crystal & symmetry & case & method & remark & A_iso(¹⁷⁷Hf) [MHz] & ¹⁷⁷Hf anisotropic hyperfine parameter b (A∥ = a + 2b) [MHz] \\
\hline
monoclinic hafnium oxide & No. 14 & silicon-strontium pair (SiHf–SrHf), charge -1, spin 1/2, about C1 symmetry, nucleus: Hf with 7 O at 1.99 to 2.27 Å, 2.16 Å from the atom with the most spin & r2SCAN on HSE06 geometries & this charge is never the stable one; the isotropic part lacks core polarization & -17.4 & -0.72 \\
ordered Hf0.5Zr0.5O2 & No. 7 & carbon-nitrogen pair (CO–NO), polar orthorhombic phase, Hf and Zr in alternate (001) planes, charge 0, spin 1/2, on the O site with 2 Hf and 2 Zr at a mean 2.19 Å and the O site with 2 Hf and 2 Zr at a mean 2.19 Å, about C1 symmetry, nucleus: Hf with 6 O at 2.07 to 2.22 Å and 1 C at 2.38 Å, 2.38 Å from the atom with the most spin & r2SCAN on HSE06 geometries & the isotropic part lacks core polarization & 58.4 & 4.78 \\